the reaction MoCp(CO)2(NO)(g) + 1/6 (CH3)3CNH2(g) → Mo(s) + 1/6 CH3C(CH2)CH3(g) + 11/8 CH2CHCCH(g) + 3/2 CO2(g) + 7/12 N2(g) was studied in ωB97M(2) with measured sublimation enthalpies (remark: the same calculation in ωB97M-V missed its lab check), where its reaction enthalpy at 298 K equals 0.91 eV.